First-principles data

clean TiN(100) surface, MoF6 adsorbed on a full inhibitor layer of acetylacetone (enol) (bound by Hacac → C5H7O2* + ½ H2; 3.4 per nm²), less one molecule per cell,, 1.78 nm² cell | transition-state theory on r2SCAN+rVV10 (remark: not checked against measurements; with estimated vibrations) | molecular desorption activation energy from the local Arrhenius slope at 400 °C: 4.52 eV | log10 of the attempt frequency for molecular desorption in s⁻¹ at 400 °C: 17.8 | log10 of the rate constant for non-dissociative desorption in s⁻¹ at 250 °C: -25.8 | log10 of the rate constant for non-dissociative desorption in s⁻¹ at 400 °C: -16.0 | log10 of the rate constant for non-dissociative desorption in s⁻¹ at 550 °C: -9.9